Calculated properties

V_N near the Si₃N₄/Al₀.₂₅Ga₀.₇₅N interface on the polar faces of Al₀.₂₅Ga₀.₇₅N, 4.0 Å into the amorphous Si3N4 from interface 2, the N face, (000-1), of Al0.25Ga0.75N against Si3N4, at a site bonded to 3 Si by HSE06 hybrid DFT (remark: one site in one model; a metastable level; the defect moves or rebonds away from this site; this method missed its lab check) -> Fermi level position above the Al₀.₂₅Ga₀.₇₅N VBM where the stable charge state changes between 0 and -1 2.87 eV, energy from the 0/-1 defect transition level up to the Al₀.₂₅Ga₀.₇₅N CBM 0.85 eV, E(0/-1) − EV, with EV of amorphous Si₃N₄ 2.22 eV, Ec − E(0/-1), amorphous Si₃N₄ 2.23 eV
an O vacancy near the interface of Al2O3 on Al0.25Ga0.75N(0001), 0.8 Å into the amorphous Al2O3 from interface 1, the Ga face, (0001), of Al0.25Ga0.75N against Al2O3 by HISS (remark: one site in one model; a metastable level in HSE06; the same calculation in HSE06 missed its lab check) -> Fermi level position above the Al₀.₂₅Ga₀.₇₅N VBM where the stable charge state changes between +1 and 0 2.85 eV